Calculated properties

When Ca₂YP (P4mm) is calculated with r2SCAN, the mass per unit volume is 2.49 g/cm^3, the cohesive energy is 3.75 eV/atom and the density of states at the Fermi level is 0.653 per eV per atom. When CoSnO4 (P2/c) is calculated with r²SCAN+U+rVV10, the mass per unit volume is 6.59 g/cm^3 and the E_hull (compound itself excluded from the hull) is 168 meV/atom. We ran r²SCAN+U on Ti2GeO3 (Pmc21) and found that its mass per unit volume is 4.55 g/cm^3 and its E_hull (compound itself excluded from the hull) is 64 meV/atom. We ran r²SCAN+rVV10 on GaNbTe₃ (C2/m) and found that its mass per unit volume is 6.31 g/cm^3, its E_hull (compound itself excluded from the hull) is 107 meV/atom and its cohesive energy is 3.85 eV/atom. When NbGe₆ (P2₁/c) is calculated with r2SCAN, the mass per unit volume is 6.10 g/cm^3, the E_hull (compound itself excluded from the hull) is 80 meV/atom, the cohesive energy is 4.30 eV/atom and the density of states at the Fermi level is 0.18 per eV per atom. We ran r2SCAN on Cr2ZnGe (P21/m) and found that its mass per unit volume is 6.73 g/cm^3, its E_hull (compound itself excluded from the hull) is 87 meV/atom, its cohesive energy is 3.04 eV/atom and its density of states at the Fermi level is 0.44 per eV per atom. When WReN₂ (P6₃/mmc) is calculated with r2SCAN, the mass per unit volume is 15.86 g/cm^3, the E_hull (compound itself excluded from the hull) is 190 meV/atom, the cohesive energy is 6.47 eV/atom and the density of states at the Fermi level is 0.33 per eV per atom. When HfMo (Pm3̄m) (spin polarisation off) is calculated with r2SCAN, the mass per unit volume is 12.56 g/cm^3, the cohesive energy is 5.93 eV/atom and the density of states at the Fermi level is 1.826 per eV per atom. We ran r2SCAN on Ge₂Si (P1̄) and found that its mass per unit volume is 4.39 g/cm^3, its E_hull (compound itself excluded from the hull) is 7 meV/atom and its cohesive energy is 4.14 eV/atom. We ran r2SCAN on NbInSn (Cmce) and found that its mass per unit volume is 7.85 g/cm^3, its E_hull (compound itself excluded from the hull) is 56 meV/atom, its cohesive energy is 4.11 eV/atom and its density of states at the Fermi level is 0.31 per eV per atom. When Mg₃FeInN₄ (P3m1) is calculated with r2SCAN, the mass per unit volume is 4.54 g/cm^3, the E_hull (compound itself excluded from the hull) is 67 meV/atom and the cohesive energy is 3.99 eV/atom. When VRhGa2 (P4/mmm) is calculated with r2SCAN, the mass per unit volume is 8.59 g/cm^3, the E_hull (compound itself excluded from the hull) is 37 meV/atom, the cohesive energy is 4.43 eV/atom and the density of states at the Fermi level is 0.48 per eV per atom.